1. RbTaOBr4 in C2, monoclinic: r2SCAN+rVV10 Vzz at the Rb nucleus 3.08 ×10²¹ V/m², Rb quadrupolar asymmetry parameter ηQ 0.60, magnitude of the Rb quadrupole coupling constant 9.95 MHz, highest Rb NQR frequency 5.27 MHz, Vzz at the Ta nucleus -55.2 ×10²¹ V/m², Ta quadrupolar asymmetry parameter ηQ 0.11
2. CsPtIO6 in P312, trigonal: DFT-r2SCAN Vzz at the Cs nucleus -16.8 ×10²¹ V/m², Cs quadrupolar asymmetry parameter ηQ 0.00, magnitude of the Cs quadrupole coupling constant 1.40 MHz, highest Cs NQR frequency 0.299 MHz, Vzz at the I nucleus 8.16 ×10²¹ V/m², I quadrupolar asymmetry parameter ηQ 0.00
3. TaP2NCl12 in C2/c: r2SCAN+rVV10 Vzz at the Ta nucleus 3.45 ×10²¹ V/m², Ta quadrupolar asymmetry parameter ηQ 0.87, magnitude of the Ta quadrupole coupling constant 264 MHz, highest Ta NQR frequency 52.0 MHz, Vzz at the P nucleus -4.69 ×10²¹ V/m², P quadrupolar asymmetry parameter ηQ 0.11
4. Y3CuZn3 in C2/m, monoclinic: DFT-r2SCAN Vzz at the Cu nucleus 4.36 ×10²¹ V/m², Cu quadrupolar asymmetry parameter ηQ 0.53, magnitude of the Cu quadrupole coupling constant 23.2 MHz, highest Cu NQR frequency 12.1 MHz
5. EuDy2S4 in Pnma, orthorhombic: DFT-r2SCAN Vzz at the Eu nucleus -2.12 ×10²¹ V/m², Eu quadrupolar asymmetry parameter ηQ 0.40, magnitude of the Eu quadrupole coupling constant 46.3 MHz, highest Eu NQR frequency 13.5 MHz
6. KVO2(HPO4) in Pbca, orthorhombic: DFT-r2SCAN Vzz at the K nucleus 1.41 ×10²¹ V/m², K quadrupolar asymmetry parameter ηQ 0.85, magnitude of the K quadrupole coupling constant 2.05 MHz, highest K NQR frequency 1.14 MHz, Vzz at the V nucleus -5.72 ×10²¹ V/m², V quadrupolar asymmetry parameter ηQ 0.42
7. Zr4Bi2Sb in I-42d: DFT-r2SCAN Vzz at the Zr nucleus 3.50 ×10²¹ V/m², Zr quadrupolar asymmetry parameter ηQ 0.81, magnitude of the Zr quadrupole coupling constant 14.9 MHz, highest Zr NQR frequency 4.06 MHz, Vzz at the Bi nucleus 9.65 ×10²¹ V/m², Bi quadrupolar asymmetry parameter ηQ 0.88
8. Mn2Pd4GaSn in R-3m, rhombohedral: DFT-r2SCAN Vzz at the Mn nucleus 0.53 ×10²¹ V/m², Mn quadrupolar asymmetry parameter ηQ 0.00, magnitude of the Mn quadrupole coupling constant 4.25 MHz, highest Mn NQR frequency 1.27 MHz, Vzz at the Ga nucleus -0.82 ×10²¹ V/m², Ga quadrupolar asymmetry parameter ηQ 0.00
9. Ba4OI6 in P63mc, hexagonal: r2SCAN+rVV10 Vzz at the O nucleus 0.50 ×10²¹ V/m², O quadrupolar asymmetry parameter ηQ 0.00, magnitude of the O quadrupole coupling constant 0.312 MHz, highest O NQR frequency 0.094 MHz
10. CrPS4 in C2/m, monoclinic: r2SCAN+rVV10 Vzz at the Cr nucleus -2.25 ×10²¹ V/m², Cr quadrupolar asymmetry parameter ηQ 0.76, magnitude of the Cr quadrupole coupling constant 8.15 MHz, highest Cr NQR frequency 4.45 MHz, Vzz at the P nucleus -2.88 ×10²¹ V/m², P quadrupolar asymmetry parameter ηQ 0.02
11. GaCrCl2F in P4/mmm: r2SCAN+U Vzz at the Ga nucleus 0.39 ×10²¹ V/m², Ga quadrupolar asymmetry parameter ηQ 0.46, magnitude of the Ga quadrupole coupling constant 1.61 MHz, highest Ga NQR frequency 0.831 MHz, Vzz at the Cr nucleus 6.09 ×10²¹ V/m², Cr quadrupolar asymmetry parameter ηQ 0.19
12. USnTe in P4/nmm: r2SCAN+rVV10 Vzz at the Sn nucleus -30.4 ×10²¹ V/m², Sn quadrupolar asymmetry parameter ηQ 0.00, Vzz at the Te nucleus 0.51 ×10²¹ V/m², Te quadrupolar asymmetry parameter ηQ 0.00
13. Rb2NiMnCl6 in R-3m: r2SCAN+U+rVV10 Vzz at the Mn nucleus -0.32 ×10²¹ V/m², Mn quadrupolar asymmetry parameter ηQ 0.00, magnitude of the Mn quadrupole coupling constant 2.55 MHz, highest Mn NQR frequency 0.765 MHz
14. Mg3InSn2 in C2/c, monoclinic: DFT-r2SCAN Vzz at the In nucleus -8.45 ×10²¹ V/m², In quadrupolar asymmetry parameter ηQ 0.61, magnitude of the In quadrupole coupling constant 158 MHz, highest In NQR frequency 25.5 MHz, Vzz at the Sn nucleus 14.9 ×10²¹ V/m², Sn quadrupolar asymmetry parameter ηQ 0.20
15. YHf2Co2 in I4/mmm: DFT-r2SCAN Vzz at the Co nucleus 0.48 ×10²¹ V/m², Co quadrupolar asymmetry parameter ηQ 0.00, magnitude of the Co quadrupole coupling constant 4.91 MHz, highest Co NQR frequency 1.05 MHz
16. La2HfZrP4 in P2/m, monoclinic: DFT-r2SCAN Vzz at the Hf nucleus -3.80 ×10²¹ V/m², Hf quadrupolar asymmetry parameter ηQ 0.02, magnitude of the Hf quadrupole coupling constant 309 MHz, highest Hf NQR frequency 66.3 MHz, Vzz at the Zr nucleus -1.82 ×10²¹ V/m², Zr quadrupolar asymmetry parameter ηQ 0.02
17. LaCoSn2 in Pnma, orthorhombic: DFT-r2SCAN Vzz at the La nucleus 3.06 ×10²¹ V/m², La quadrupolar asymmetry parameter ηQ 0.81, magnitude of the La quadrupole coupling constant 15.3 MHz, highest La NQR frequency 3.04 MHz, Vzz at the Co nucleus 2.64 ×10²¹ V/m², Co quadrupolar asymmetry parameter ηQ 0.36
18. CsFeVF6 in Imma, orthorhombic: r2SCAN+U Vzz at the Cs nucleus -0.63 ×10²¹ V/m², Cs quadrupolar asymmetry parameter ηQ 0.38, magnitude of the Cs quadrupole coupling constant 0.052 MHz, highest Cs NQR frequency 0.011 MHz, Vzz at the Fe nucleus 16.8 ×10²¹ V/m², Fe quadrupolar asymmetry parameter ηQ 0.27
19. Ag2NbO2(PO4) in C2/m, monoclinic: DFT-r2SCAN Vzz at the P nucleus -1.88 ×10²¹ V/m², P quadrupolar asymmetry parameter ηQ 0.44
20. Ca3Pd2Ga7 in R-3m, rhombohedral: DFT-r2SCAN Vzz at the Pd nucleus -0.56 ×10²¹ V/m², Pd quadrupolar asymmetry parameter ηQ 0.00, magnitude of the Pd quadrupole coupling constant 8.98 MHz, highest Pd NQR frequency 2.69 MHz
21. Hf3Ti4TaN8 in R-3m, rhombohedral: DFT-r2SCAN Vzz at the Hf nucleus -1.38 ×10²¹ V/m², Hf quadrupolar asymmetry parameter ηQ 0.83, magnitude of the Hf quadrupole coupling constant 113 MHz, highest Hf NQR frequency 22.3 MHz, Vzz at the Ta nucleus 0.68 ×10²¹ V/m², Ta quadrupolar asymmetry parameter ηQ 0.00
22. PtCu3Zn in C2/m, monoclinic: DFT-r2SCAN Vzz at the Zn nucleus 3.26 ×10²¹ V/m², Zn quadrupolar asymmetry parameter ηQ 0.40, magnitude of the Zn quadrupole coupling constant 9.61 MHz, highest Zn NQR frequency 2.80 MHz
23. BaLa2Zn3 in P4/mmm: DFT-r2SCAN Vzz at the Ba nucleus -8.49 ×10²¹ V/m², Ba quadrupolar asymmetry parameter ηQ 0.00, magnitude of the Ba quadrupole coupling constant 48.5 MHz, highest Ba NQR frequency 24.2 MHz, Vzz at the La nucleus 5.07 ×10²¹ V/m², La quadrupolar asymmetry parameter ηQ 0.00
24. NiThI in C2/m, monoclinic: r2SCAN+rVV10 Vzz at the Ni nucleus 9.07 ×10²¹ V/m², Ni quadrupolar asymmetry parameter ηQ 0.25, magnitude of the Ni quadrupole coupling constant 35.5 MHz, highest Ni NQR frequency 18.0 MHz, Vzz at the Th nucleus -16.1 ×10²¹ V/m², Th quadrupolar asymmetry parameter ηQ 0.68